formula	system	theory	remark	result
In2O3 (Ia-3) with W on 3.12% of the In sites (9.5×10²⁰ cm⁻³)	periodic array of neutral dopants, site beside 6 O, at the undoped r2SCAN lattice, site symmetry 2, no spin-orbit coupling	DFT-r2SCAN	not checked against measurements	theoretical undoped host band gap 1.647 eV
the gas-phase dissociative ionization e⁻ + SiF(NHMe) → SiF⁺ + NHMe + 2 e⁻	-	r²SCAN-D4//ωB97X-D3(BJ)	not checked against measurements	thermochemical onset at 0 K 11.77 eV
gas-phase reaction CoCl2 + H2 → CoHCl + HCl	-	CCSD(T)//PBE0-D3(BJ)	not checked against measurements	ΔrH(298 K) 143.7 kJ mol⁻¹
amorphous SiO2 surface bearing 4.1 OH groups per nm²	(tert-butyl)(dimethylamino)dimethylsilane adsorbed, 1.45 nm² supercell, gas pressure 10 Pa	transition-state theory on rev-vdW-DF2//r²SCAN+rVV10	not checked against measurements; one patch of a glass that a learned potential made; the slab has a lower form	log10 of the equilibrium fractional coverage of the molecular (non-dissociated) precursor state at 250 °C, ignoring its reactions -6.3